First-principles data

| crystal | space group | case | theory | result |
|---|---|---|---|---|
| α-quartz SiO2 | P3221, no. 154 | B–C defect pair (B_Si–C_Si), charge 0, C1 symmetry | PBEsol at r²SCAN's lattice | smallest bond length r(C–O) at the defect centre 1.208 Å; ⟨d(B–O)⟩ over 3 O neighbors of the defect B 1.372 Å |
| monoclinic HfO2 | - | C–Nb defect pair (C_O–Nb_Hf), charge +2, at a 3-fold site of O, C1 symmetry | RPBE at r²SCAN's lattice | C-O bond distance at the defect site 1.417 Å |